[HSE06@PBE] SiO2 [P1, no. 1]: theoretical widest gap near the Fermi level = 7.585 eV, theoretical gap between filled and empty levels = 7.585 eV [experiment: SiO2 (phase not stated): band gap 9.0 eV (indirect)]
[PBE] Ga3AlIn2N6 [P1, no. 1] (remark: doubtful: it includes the strain energy of another functional's geometry): energy of mixing from InAl2N3 and InGa2N3 in the Cmc21 structure = 1.758 meV/atom